[harmonic transition-state theory on optB88-vdW//rev-vdW-DF2] splitting of N2H4* into 2 NH2* on the molybdenum (110) facet bearing an acetylacetonate (acac) adlayer of 2.3 ligands per nm², 1.75 nm² cell, acac: acetylacetonate (remark: the same calculation in rev-vdW-DF2 missed its lab check on clean surfaces' barriers; the layer rearranges into a lower form than its reference; the layer has a lower arrangement that the search missed): log10(k_rev/s⁻¹) at 300 °C, per site at unit coverages = -10.4
[harmonic transition-state theory on r2SCAN+rVV10//rev-vdW-DF2] the reaction Ir(MeCp)(cod)* → Ir(cyclo[C(CH2)CHCHCHCH])(cod)* + H* on Ir(100), cod: 1,5-cyclooctadiene (remark: the same calculation in rev-vdW-DF2 missed its lab check on barriers; an adsorbate's ring lies on the surface, and has nearly left its metal): log10(k_rev/s⁻¹) at 300 °C, per site at unit coverages = -26.3
[harmonic transition-state theory on rev-vdW-DF2] CN* dissociation to C* and N* on the Al/Co termination of CoAl(110) (remark: this method missed its lab check on barriers): log10(k_rev/s⁻¹) at 300 °C, per site at unit coverages = -4.7
[harmonic transition-state theory on r2SCAN+rVV10//rev-vdW-DF2] Al(CH3CH(CH2)CH3)(Cp)_ads → Al(Cp)_ads + CH3CH(CH2)CH3_ads on IrAl(110) (Al/Ir termination, Cp = cyclopentadienyl) (remark: the same calculation in rev-vdW-DF2 missed its lab check on barriers; the barrier may be far too high, as the top wasn't joined to the reactant; no saddle, as the path falls straight to the products): log10(k_rev/s⁻¹) at 300 °C, per site at unit coverages = 3.6
[harmonic transition-state theory on optB88-vdW//rev-vdW-DF2] dissociation of adsorbed Co(CO)3 into adsorbed Co(CO)2 and CO on Si-terminated CoSi2(111) with 2.7 preadsorbed Co atoms per nm², simulation cell of 1.12 nm² in the surface plane (remark: the same calculation in rev-vdW-DF2 missed its lab check on clean surfaces' barriers; the program warned about an electronic state): log10(k_rev/s⁻¹) at 300 °C, per site at unit coverages = 9.8
[harmonic transition-state theory on r2SCAN+rVV10//rev-vdW-DF2] adsorbed SiFCH3 splitting into adsorbed CH3 and SiF on the C54-TiSi2(131) slab (Si/Ti-terminated, axes a < b < c) (remark: the same calculation in rev-vdW-DF2 missed its lab check on barriers; a reactant or product has no intact minimum): log10(k_rev/s⁻¹) at 300 °C, per site at unit coverages = 8.2
[harmonic transition-state theory on RPBE//rev-vdW-DF2] Ru(cyclohexa-1,3-diene)_ads → Ru(cyclo[CH2CHCHCHCHCH])_ads + H_ads on the (10-15) facet of ruthenium, chd: 1,3-cyclohexadiene (remark: an adsorbate's ring lies on the surface, and has nearly left its metal): log10(k_rev/s⁻¹) at 300 °C, per site at unit coverages = 6.3
[harmonic transition-state theory on r2SCAN+rVV10//rev-vdW-DF2] dissociation of adsorbed SiH3SiH2 into adsorbed SiH3 and SiH2 on Si-terminated Mo3Si(110) with 4.4 preadsorbed Cl atoms per nm², simulation cell of 1.35 nm² in the surface plane (remark: the same calculation in rev-vdW-DF2 missed its lab check on clean surfaces' barriers): log10(k_rev/s⁻¹) at 300 °C, per site at unit coverages = 4.3
[harmonic transition-state theory on r2SCAN+rVV10//rev-vdW-DF2] the reaction HfCp2(NH)Cl* → HfCp2(NH)* + Cl* on Hf/N-terminated HfN(100) (remark: the same calculation in rev-vdW-DF2 missed its lab check on barriers; an adsorbate's ring lies on the surface, and has nearly left its metal): log10(k_rev/s⁻¹) at 300 °C, per site at unit coverages = 5.1
[harmonic transition-state theory on rev-vdW-DF2] Al(CH3)3(a) + WO2Cl2(a) → Al(CH3)3Cl(a) + WO2Cl(a) on a W(110) surface (remark: this method missed its lab check on barriers; a bond is so stretched that an adsorbate may be little more than its pieces; close to its periodic image, so may depend on the cell's size; only an estimate, as no saddle converged; further bonds break past the saddle): log10(k_rev/s⁻¹) at 300 °C, per site at unit coverages = -8.7
[harmonic transition-state theory on rev-vdW-DF2] surface reaction SiH2I2(ads) → SiH2I(ads) + I(ads) on Ni/Si-terminated NiSi(111) initially covered with PF3 at 2.6 per nm², simulation cell of 1.16 nm² in the surface plane (remark: this method missed its lab check on clean surfaces' barriers; the layer rearranges into a higher form than its reference, and a lower one may exist): log10(k_rev/s⁻¹) at 300 °C, per site at unit coverages = -4.5
[harmonic transition-state theory on rev-vdW-DF2] hydrogen transfer to the surface (SiHCl3* → SiCl3* + H*) on tetragonal WSi2(112) with Si termination and an initial Si adatom density of 14.5 nm⁻², simulation cell of 1.24 nm² in the surface plane (remark: this method missed its lab check on clean surfaces' barriers; the surface itself rearranges; the search may have missed a lower arrangement of the layer): log10(k_rev/s⁻¹) at 300 °C, per site at unit coverages = -4.5
[harmonic transition-state theory on RPBE//rev-vdW-DF2] the reaction CuI* → Cu* + I* on Al-terminated θ-CuAl2(001) precovered with 15.7 Al per nm², 1.46 nm² cell (remark: the surface itself rearranges; an adsorbed state may be short-lived): log10(k_rev/s⁻¹) at 300 °C, per site at unit coverages = 10.6
[harmonic transition-state theory on rev-vdW-DF2] the reaction CH2C(CH)N* → CH2CN* + CH* on Al/Cu-terminated η2-CuAl(001) (axes b < c < a) (remark: this method missed its lab check on barriers): log10(k_rev/s⁻¹) at 300 °C, per site at unit coverages = -0.2
[harmonic transition-state theory on optB88-vdW//rev-vdW-DF2] NiCl2* → NiCl* + Cl* on δ-Ni2Si(100) (b < a < c), Ni-terminated, 11.5 H nm⁻² precoverage, simulation cell of 1.05 nm² in the surface plane (remark: the same calculation in rev-vdW-DF2 missed its lab check on clean surfaces' barriers; the layer rearranges into a higher form than its reference, and a lower one may exist): log10(k_rev/s⁻¹) at 300 °C, per site at unit coverages = 5.4
[harmonic transition-state theory on optB88-vdW//rev-vdW-DF2] dissociation of adsorbed CNH2 into adsorbed CNH and H on the Si/Ti-terminated Ti5Si3(0001) surface (remark: the same calculation in rev-vdW-DF2 missed its lab check on barriers; the program warned about an electronic state; an adsorbed atom has sunk below the surface; the barrier may be too low, as DFT didn't follow the whole path): log10(k_rev/s⁻¹) at 300 °C, per site at unit coverages = -8.3
[harmonic transition-state theory on optB88-vdW//rev-vdW-DF2] SiCl3OCH3* scission to SiCl2OCH3* + Cl* on Si-terminated ZrSi2 (021) (axis convention c < a < b) (remark: the same calculation in rev-vdW-DF2 missed its lab check on barriers; the saddle is mainly another motion than the bond's breaking): log10(k_rev/s⁻¹) at 300 °C, per site at unit coverages = -5.5, log10 of the reactive sticking probability at 300 °C = -3.0
[harmonic transition-state theory on optB88-vdW//rev-vdW-DF2] reaction Rh(EtCp)(cod)* + O* → Rh(cyclo[C(CHCH3)CHCHCHCH])(cod)* + OH* on Rh(111), cod: 1,5-cyclooctadiene (remark: the same calculation in rev-vdW-DF2 missed its lab check on barriers; an adsorbate's ring lies on the surface, and has nearly left its metal; the barrier may be too low, as DFT didn't follow the whole path): log10(k_rev/s⁻¹) at 300 °C, per site at unit coverages = -8.2
[harmonic transition-state theory on r2SCAN+rVV10//rev-vdW-DF2] reaction Co(CH3CH(CH3)NCHCNCH(CH3)CH3)* → Co* + CH3CH(CH3)NCHCNCH(CH3)CH3* on Co/Si-terminated CoSi(100) precovered with 12.8 Si per nm², simulation cell of 1.56 nm² in the surface plane (remark: the same calculation in rev-vdW-DF2 missed its lab check on clean surfaces' barriers; the surface itself rearranges; the layer rearranges into a higher form than its reference, and a lower one may exist; the path may rise further; only an estimate, as no saddle converged; the slab's lower magnetic state isn't used): log10(k_rev/s⁻¹) at 300 °C, per site at unit coverages = 0.6
[harmonic transition-state theory on RPBE//rev-vdW-DF2] reaction CO* → C* + O* on Al-terminated RuAl(100) precovered with 11.2 CO per nm², simulation cell of 1.07 nm² in the surface plane (remark: an adsorbed state may be short-lived; the layer rearranges into a higher form than its reference, and a lower one may exist; the surface itself rearranges): log10(k_rev/s⁻¹) at 300 °C, per site at unit coverages = -0.9
[harmonic transition-state theory on RPBE//rev-vdW-DF2] surface reaction Al(CH3)2(ads) + Ti(CH3)Cl3(ads) → Al(CH3)2Cl(ads) + Ti(CH3)Cl2(ads) on Al-terminated Al3Ti(110) (remark: an adsorbate has partly split; further bonds break past the saddle): log10(k_rev/s⁻¹) at 300 °C, per site at unit coverages = 9.8
[harmonic transition-state theory on rev-vdW-DF2] elementary step SiHCl3* → SiHCl2* + Cl* on the Si-precovered (7.6 per nm²) Si-terminated IrSi(011) surface, axes b < a < c, simulation cell of 1.57 nm² in the surface plane (remark: this method missed its lab check on clean surfaces' barriers; the surface itself rearranges; a pose with a barely broken bond is lower; an adsorbed state may be short-lived; the saddle is mainly another motion than the bond's breaking): log10(k_rev/s⁻¹) at 300 °C, per site at unit coverages = 0.7
[harmonic transition-state theory on optB88-vdW//rev-vdW-DF2] reaction AlH2(acac)* → AlH(acac)* + H* on Al-terminated Ni2Al3(10-11), acac: acetylacetonate (remark: the same calculation in rev-vdW-DF2 missed its lab check on barriers): log10(k_rev/s⁻¹) at 300 °C, per site at unit coverages = 9.1, log10 of the reactive sticking probability at 300 °C = 0.0
[harmonic transition-state theory on optB88-vdW//rev-vdW-DF2] dissociation of adsorbed H2 into 2 adsorbed H on Al-terminated Al3Ta(110) precovered with Al at 17.2 atoms/nm², simulation cell of 1.4 nm² in the surface plane (remark: the same calculation in rev-vdW-DF2 missed its lab check on clean surfaces' barriers): log10(k_rev/s⁻¹) at 300 °C, per site at unit coverages = 4.6, log10 of the reactive sticking probability at 300 °C = -10.4